Task: estimate the HSE06 result for V_O + 2 H near the a-Al₂O₃/a-InGaZnO₄ interface (6.4 Å deep in a-InGaZnO₄, measured from interface 1) (remark: one site in one model; the defect moves or rebonds away from this site; a lower structure may be missing; includes a wider rearrangement of the stack; not checked against measurements).
Answer: E_bind (>0 if bound) with respect to 2 separate H_i at 4.7 Å inside a-InGaZnO₄, E_F at the a-InGaZnO₄ conduction-band minimum -1.19 eV